First-principles data

shorted capacitor of polar (Pca21) Hf0.5Zr0.5O2 (001) on Ti-ended TiN(111) and under Ta(110), 8 cation planes thick, ordered alloy, rock-salt TiN and bcc Ta strained to fit the film, abrupt single-domain model, polarization counted from cubic fluorite, polarized away from the top interface, at the interface that the polarization points toward by r²SCAN+rVV10 (remark: not checked against measurements; the film became distorted at an interface; the film reconstructed here) -> N_contacts/A for Zr(film)–Ti(electrode) 13.9 per nm², minimum distance between Zr in the film and Ti in the electrode 2.88 Å, mean separation of film Zr and electrode Ti atoms in contact across the interface 3.37 Å